| crystal | symmetry | case | method | remark | surface energy σ [J/m²] |
|---|---|---|---|---|---|
| Mg2Rh2Si | P4/mbm | (100)-oriented surface, 6.1 Å film | r2SCAN+SOC | doubtful: it includes the strain energy of another functional's geometry | 1.9 |
| K5AuCl4 | C2/m | (010) surface, 8.9 Å film | r2SCAN+D3(BJ)+SOC | doubtful: it includes the strain energy of another functional's geometry | 0.3 |